First-principles data

Task: estimate the r2SCAN result for an O atom (bonded to 2 In and 1 Ga; 3.49 Å from the defect) at an O vacancy (charge 0; the missing O was bonded to 2 In and 1 Ga; nearest metals In at 1.7 Å, In at 1.8 Å, Ga at 2.2 Å, Ga at 2.9 Å and In at 3.4 Å) in amorphous InGaZnO4 of low density (5.24 g/cm³) (remark: not checked against measurements; a learned potential made the glass; with the core hole its sign may differ).
Answer: initial-state ΔBE(O 1s) vs. the O mean in the defect-free film -0.63 eV and O 1s BE shift (initial state only, same atom, defective minus pristine) -0.50 eV